Relaxed structures from a DFT study of S on P's site in Ga3AlP4 (P-43m)

They can include metastable forms and reference structures, such as a clean host or a free molecule. Learned potentials proposed many of the starting structures, and made any amorphous part.

A periodic cell (Al6Ga18P23S, charge +1), relaxed in r2SCAN with forces of up to 0.12 eV/Å left:
48
Lattice="-5.4595 -5.4595 5.4595 -5.4595 5.4595 5.4595 -5.4595 0 -10.9189" pbc="T T T"
P -6.817 -1.356 -9.548
P -6.829 1.342 -6.825
Ga -8.138 -2.686 -5.519
Ga -8.194 2.728 -5.465
Al -5.455 0 -5.448
S -9.551 -4.088 -4.096
P -6.826 -1.373 -4.084
P -9.553 1.362 -4.099
P -4.093 1.362 -4.084
Ga -10.979 -2.683 -2.684
Ga -8.185 0.012 -2.733
Ga -2.723 -0.005 -2.722
Ga -10.919 2.726 -2.739
P -6.824 -4.079 -1.374
P -15.007 -1.353 -1.359
P -9.536 -1.375 -1.376
P -4.094 -1.362 -1.365
P -12.283 1.342 -1.376
P -6.822 1.367 -1.368
P -9.569 4.094 -1.369
Ga -8.191 -2.739 0.011
Al -10.902 -0.001 -0.007
Al -5.462 -0.001 -0.001
Ga -8.176 2.735 -0.003
P -12.279 -1.366 1.342
P -6.824 -1.369 1.359
P -9.543 1.364 1.353
P -4.105 1.368 1.372
P -6.821 4.105 1.362
Ga -10.917 -2.728 2.733
Ga -5.461 -2.739 2.71
Ga -8.183 -0.002 2.725
Ga -2.743 -0.005 2.722
Ga -10.897 2.725 2.722
Ga -5.468 2.74 2.732
Ga -13.595 -0.055 2.775
P -6.815 -4.085 4.099
P -9.553 -1.361 4.087
P -4.113 -1.373 4.091
P -6.823 1.367 4.089
Ga -8.18 2.738 5.447
Al -5.471 5.454 5.449
Ga -8.208 -2.74 5.452
Al -10.916 -0.001 5.451
Al -5.461 0.01 5.455
P -6.829 -1.371 6.8
P -9.546 1.369 6.808
Ga -8.198 -0.005 8.171

A periodic cell (Al6Ga18P23S, charge -1), relaxed in r2SCAN with forces of up to 0.16 eV/Å left:
48
Lattice="-5.4595 -5.4595 5.4595 -5.4595 5.4595 5.4595 -5.4595 0 -10.9189" pbc="T T T"
P -6.81 1.346 -6.84
Ga -8.116 -2.65 -5.541
Al -10.903 -0.01 -5.46
Al -5.454 -0.012 -5.468
Ga -8.175 2.743 -5.484
Al -10.904 5.438 -5.452
S -9.549 -4.105 -4.095
P -6.806 -1.371 -4.094
P -9.538 1.341 -4.112
P -4.09 1.357 -4.097
P -12.275 4.101 -4.099
Ga -10.984 -2.632 -2.679
Ga -8.178 -0.015 -2.748
Ga -2.717 -0.007 -2.738
Ga -10.909 2.738 -2.748
Ga -5.456 2.711 -2.732
P -15.009 -1.356 -1.365
P -9.527 -1.37 -1.366
P -4.085 -1.38 -1.37
P -12.28 1.347 -1.386
P -6.817 1.354 -1.371
P -9.562 4.09 -1.367
Ga -8.174 -2.763 0
Al -10.916 -0.013 -0.027
Al -5.452 0 -0.009
Ga -8.17 2.714 -0.005
P -12.269 -1.368 1.337
P -6.815 -1.382 1.349
P -9.55 1.352 1.348
P -4.091 1.358 1.358
P -6.803 4.079 1.352
Ga -5.466 -2.759 2.711
Ga -8.181 0.001 2.716
Ga -2.723 -0.016 2.722
Ga -10.894 2.707 2.724
Ga -5.457 2.708 2.726
Ga -13.598 -0.092 2.758
P -6.805 -4.111 4.107
P -9.55 -1.381 4.077
P -4.108 -1.372 4.077
P -12.28 1.353 4.072
P -6.814 1.352 4.089
Ga -8.201 -2.763 5.436
Al -10.91 -0.004 5.444
Ga -8.179 2.71 5.446
P -6.834 -1.37 6.794
P -9.554 1.364 6.811
Ga -8.191 -0.016 8.173

A periodic cell (Al12Ga36P47S, charge +1), relaxed in r2SCAN:
96
Lattice="5.4595 10.9189 5.4595 5.4595 5.4595 -10.9189 -5.4595 10.9189 -5.4595" pbc="T T T"
P 1.346 15.008 -12.286
Ga 2.733 13.644 -10.915
Al 0.004 16.377 -10.902
Ga 2.729 19.103 -10.901
P 4.088 9.554 -9.576
P 1.359 12.282 -9.557
P -1.37 15.012 -9.555
P 4.091 15.013 -9.554
P 4.094 20.472 -9.551
P 1.362 17.743 -9.549
Ga 2.728 10.922 -8.184
Ga 5.457 13.649 -8.186
Ga 0.002 13.652 -8.19
Ga 2.731 16.377 -8.185
Ga 5.458 19.102 -8.187
Ga 2.727 21.837 -8.189
Ga 5.454 24.55 -8.196
Ga 5.393 8.247 -8.132
P 4.094 6.804 -6.824
P 1.363 9.553 -6.829
P 6.84 9.551 -6.829
P -1.364 12.264 -6.826
P 4.096 12.281 -6.824
P 1.363 15.013 -6.825
P 6.825 15.016 -6.827
P 4.094 17.741 -6.821
P 1.363 20.473 -6.827
P 6.821 20.476 -6.829
P 4.095 23.2 -6.823
Ga 2.729 8.193 -5.457
Al 0.017 10.918 -5.455
Al 5.457 10.917 -5.458
Ga 2.732 13.649 -5.461
Ga 8.188 13.649 -5.464
Ga -2.673 13.706 -5.526
Al 0 16.376 -5.461
Al 5.455 16.372 -5.462
Ga 2.726 19.105 -5.462
Ga 8.171 19.1 -5.465
Al 5.455 21.832 -5.46
P 1.362 6.822 -4.101
P -1.366 9.548 -4.114
P 4.094 9.554 -4.096
S -4.098 12.276 -4.099
P 1.37 12.283 -4.097
P 6.825 12.284 -4.1
P -1.371 15.01 -4.079
P 4.092 15.014 -4.096
P 9.56 15.021 -4.089
P 1.359 17.743 -4.094
P 6.814 17.742 -4.098
P 4.091 20.47 -4.096
Ga 2.734 5.463 -2.731
Ga 0.004 8.184 -2.725
Ga 5.457 8.189 -2.727
Ga -2.668 10.849 -2.668
Ga 2.733 10.917 -2.727
Ga 0.017 13.644 -2.73
Ga 5.457 13.646 -2.733
Ga 2.729 16.377 -2.732
Ga 8.174 16.375 -2.736
Ga -0.004 19.109 -2.73
Ga 5.454 19.105 -2.729
Ga 2.723 21.834 -2.745
P 1.343 4.094 -1.371
P -1.366 6.824 -1.366
P 4.095 6.822 -1.363
P 1.365 9.553 -1.368
P -1.364 12.294 -1.363
P 4.098 12.281 -1.365
P 1.367 15.013 -1.365
P 6.823 15.012 -1.368
P -1.361 17.746 -1.361
P 4.095 17.74 -1.364
P 1.37 20.482 -1.358
Al 0.003 5.473 0.003
Ga 2.733 8.19 -0.001
Al 0.005 10.907 0.006
Al 5.457 10.912 -0.003
Ga 2.731 13.642 -0.002
Ga 8.189 13.646 -0.004
Al -0.004 16.368 -0.003
Al 5.458 16.372 -0.003
Ga 2.722 19.091 -0.004
P 1.363 6.833 1.363
P 4.093 9.556 1.366
P 1.363 12.283 1.364
P 6.821 12.283 1.356
P 4.09 15.016 1.361
P 1.359 17.736 1.359
Ga 2.728 5.479 2.729
Ga 2.731 10.916 2.731
Ga 5.453 13.642 2.712
Ga 2.728 16.377 2.729
P 4.105 12.291 4.104
Al 5.445 10.901 5.446

A periodic cell (Al6Ga18P23S, charge +1), relaxed in HSE06:
48
Lattice="-5.4595 -5.4595 5.4595 -5.4595 5.4595 5.4595 -5.4595 0 -10.9189" pbc="T T T"
P -6.817 -1.356 -9.548
P -6.829 1.342 -6.825
Ga -8.138 -2.686 -5.519
Ga -8.194 2.728 -5.465
Al -5.455 0 -5.448
S -9.551 -4.088 -4.096
P -6.826 -1.373 -4.084
P -9.553 1.362 -4.099
P -4.093 1.362 -4.084
Ga -10.979 -2.683 -2.684
Ga -8.185 0.012 -2.733
Ga -2.723 -0.005 -2.722
Ga -10.919 2.726 -2.739
P -6.824 -4.079 -1.374
P -15.007 -1.353 -1.359
P -9.536 -1.375 -1.376
P -4.094 -1.362 -1.365
P -12.283 1.342 -1.376
P -6.822 1.367 -1.368
P -9.569 4.094 -1.369
Ga -8.191 -2.739 0.011
Al -10.902 -0.001 -0.007
Al -5.462 -0.001 -0.001
Ga -8.176 2.735 -0.003
P -12.279 -1.366 1.342
P -6.824 -1.369 1.359
P -9.543 1.364 1.353
P -4.105 1.368 1.372
P -6.821 4.105 1.362
Ga -10.917 -2.728 2.733
Ga -5.461 -2.739 2.71
Ga -8.183 -0.002 2.725
Ga -2.743 -0.005 2.722
Ga -10.897 2.725 2.722
Ga -5.468 2.74 2.732
Ga -13.595 -0.055 2.775
P -6.815 -4.085 4.099
P -9.553 -1.361 4.087
P -4.113 -1.373 4.091
P -6.823 1.367 4.089
Ga -8.18 2.738 5.447
Al -5.471 5.454 5.449
Ga -8.208 -2.74 5.452
Al -10.916 -0.001 5.451
Al -5.461 0.01 5.455
P -6.829 -1.371 6.8
P -9.546 1.369 6.808
Ga -8.198 -0.005 8.171

A periodic cell (Al6Ga18P23S, net moment 1 μB), relaxed in HSE06:
48
Lattice="-5.4595 -5.4595 5.4595 -5.4595 5.4595 5.4595 -5.4595 0 -10.9189" pbc="T T T"
P -6.818 1.341 -6.836
Ga -8.124 -2.67 -5.532
Al -10.91 -0.004 -5.464
Al -5.454 -0.011 -5.46
Ga -8.187 2.728 -5.476
Al -10.907 5.443 -5.46
S -9.538 -4.104 -4.103
P -6.814 -1.376 -4.089
P -9.544 1.347 -4.106
P -4.086 1.353 -4.094
P -12.271 4.096 -4.098
Ga -10.971 -2.672 -2.689
Ga -8.18 -0.007 -2.739
Ga -2.713 -0.007 -2.731
Ga -10.913 2.727 -2.745
Ga -5.449 2.719 -2.731
P -15.006 -1.36 -1.367
P -9.532 -1.377 -1.373
P -4.085 -1.375 -1.374
P -12.278 1.34 -1.384
P -6.815 1.356 -1.374
P -9.563 4.087 -1.369
Ga -8.181 -2.75 0.003
Al -10.907 -0.013 -0.018
Al -5.451 -0.004 -0.011
Ga -8.169 2.722 -0.01
P -12.27 -1.377 1.337
P -6.814 -1.377 1.349
P -9.543 1.355 1.345
P -4.096 1.359 1.364
P -6.812 4.09 1.354
Ga -5.46 -2.757 2.705
Ga -8.179 -0.003 2.714
Ga -2.731 -0.017 2.72
Ga -10.892 2.711 2.721
Ga -5.461 2.722 2.726
Ga -13.594 -0.08 2.762
P -6.801 -4.103 4.103
P -9.545 -1.372 4.08
P -4.111 -1.378 4.08
P -12.283 1.364 4.075
P -6.818 1.355 4.085
Ga -8.201 -2.758 5.442
Al -10.913 -0.007 5.441
Ga -8.175 2.721 5.442
P -6.828 -1.377 6.792
P -9.546 1.36 6.802
Ga -8.191 -0.016 8.168

A periodic cell (Al6Ga18P23S, charge +1), relaxed in DD-RSH-CAM:
48
Lattice="-5.4595 -5.4595 5.4595 -5.4595 5.4595 5.4595 -5.4595 0 -10.9189" pbc="T T T"
P -6.811 -1.351 -9.554
P -6.823 1.337 -6.82
Ga -8.138 -2.686 -5.52
Ga -8.194 2.727 -5.466
Al -5.455 0.001 -5.447
S -9.556 -4.093 -4.101
P -6.82 -1.368 -4.09
P -9.558 1.357 -4.104
P -4.098 1.356 -4.089
Ga -10.979 -2.683 -2.685
Ga -8.185 0.011 -2.733
Ga -2.723 -0.006 -2.722
Ga -10.919 2.727 -2.74
P -6.818 -4.085 -1.369
P -9.542 -1.369 -1.369
P -4.1 -1.356 -1.359
P -15.013 -1.347 -1.352
P -12.277 1.337 -1.371
P -6.816 1.362 -1.363
P -9.575 4.1 -1.362
Ga -8.191 -2.739 0.011
Al -10.903 0 -0.006
Al -5.462 0 -0.001
Al -0.012 -0.005 -0.01
Ga -8.176 2.735 -0.004
P -12.273 -1.361 1.336
P -9.548 1.359 1.348
P -6.818 -1.363 1.353
P -4.11 1.362 1.367
P -6.815 4.11 1.356
Ga -10.917 -2.728 2.733
Ga -5.46 -2.739 2.71
Ga -8.183 -0.003 2.724
Ga -2.743 -0.006 2.721
Ga -10.897 2.725 2.722
Ga -5.467 2.74 2.732
Ga -13.595 -0.055 2.775
P -6.809 -4.09 4.104
P -9.559 -1.356 4.093
P -4.119 -1.367 4.098
P -6.818 1.361 4.094
Ga -8.18 2.737 5.446
Ga -8.208 -2.741 5.451
Al -10.916 0 5.451
Al -5.461 0.011 5.455
P -6.823 -1.366 6.793
P -9.552 1.364 6.803
Ga -8.198 -0.006 8.171

A periodic cell (Al6Ga18P23S, net moment 1 μB), relaxed in DD-RSH-CAM:
48
Lattice="-5.4595 -5.4595 5.4595 -5.4595 5.4595 5.4595 -5.4595 0 -10.9189" pbc="T T T"
P -6.813 1.335 -6.831
Ga -8.124 -2.67 -5.533
Al -10.91 -0.003 -5.464
Al -5.454 -0.01 -5.459
Ga -8.187 2.728 -5.477
Al -10.907 5.444 -5.459
S -9.544 -4.11 -4.108
P -6.808 -1.37 -4.095
P -9.549 1.342 -4.111
P -4.091 1.348 -4.099
P -12.265 4.101 -4.104
Ga -10.971 -2.671 -2.69
Ga -8.18 -0.008 -2.739
Ga -2.713 -0.008 -2.731
Ga -10.913 2.727 -2.745
Ga -5.449 2.719 -2.731
P -15.012 -1.354 -1.361
P -9.538 -1.371 -1.367
P -4.091 -1.369 -1.367
P -12.272 1.334 -1.379
P -6.809 1.35 -1.369
P -9.569 4.093 -1.363
Ga -8.181 -2.751 0.003
Al -10.907 -0.012 -0.017
Al -5.451 -0.003 -0.01
Ga -8.169 2.721 -0.01
P -12.264 -1.371 1.331
P -6.809 -1.372 1.343
P -9.548 1.35 1.34
P -6.806 4.095 1.348
P -4.102 1.353 1.359
Ga -5.46 -2.757 2.704
Ga -8.179 -0.004 2.714
Ga -2.731 -0.018 2.72
Ga -10.892 2.711 2.72
Ga -5.461 2.722 2.725
Ga -13.594 -0.081 2.762
P -6.795 -4.108 4.108
P -9.551 -1.366 4.087
P -4.118 -1.372 4.087
P -6.812 1.349 4.09
P -12.277 1.358 4.08
Ga -8.201 -2.759 5.441
Al -10.914 -0.006 5.441
Ga -8.175 2.721 5.441
P -6.822 -1.372 6.786
P -9.552 1.355 6.797
Ga -8.191 -0.016 8.168
